Calculated properties

Compound, System, Functional, Remark, ΔE from the separately adsorbed products to the top of the proposed path [eV]
SiH4* → SiH3* + H* on Rh(211) precovered with 5.6 Cl/nm², 1.07 nm² surface supercell, optB88-vdW//rev-vdW-DF2, "the same calculation in rev-vdW-DF2 missed its lab check on clean surfaces' barriers; an adsorbed state may be short-lived; no saddle, as the path falls straight to the products; the top lies below the separated reactants or products", 1.82
splitting of surface-bound SiCl4 into adsorbed SiCl3 and one chlorine adatom on the silicon-terminated (110) face of Mo3Si precovered with 14.8 fluorine atoms per square nanometer, 1.35 nm² surface supercell, optB88-vdW//rev-vdW-DF2, "the same calculation in rev-vdW-DF2 missed its lab check on clean surfaces' barriers; the surface itself rearranges; the layer rearranges into a higher form than its reference, and a lower one may exist; the layer has a lower arrangement that the search missed; the barrier may be too high, as the path starts above the reactants' lowest state; may include a further rebuilding of the surface; no saddle was found on the path", 2.17